bare Mo(110) versus bare amorphous HfO2, initial uptake of MoCl5 after the inhibitor (dimethylamino)trimethylsilane (100 Pa; a full layer wherever it stays), precursor at 10 Pa by transition-state theory on rev-vdW-DF2//r²SCAN+rVV10 (no better than guessing on published processes) (remark: this method missed its lab check on sticking probabilities; first steps on ideal surfaces, not a film's selectivity; one patch of a glass that a learned potential made; this approach missed its lab check on selectivity; uptake on Mo(110) may be too high; uptake on bare HfO2 may be too high) → log10 of the uptake rate on Mo(110) over that on bare HfO2 (250 °C) 0.0, log10 of the uptake rate on Mo(110) over that on bare HfO2 (400 °C) 0.0, log10 of the uptake rate on Mo(110) over that on bare HfO2 (550 °C) 0.0